Crystal, Space group, Functional, Calculated band gap [eV]
InGa2Al2P5, Imm2, MGGAC, 2.16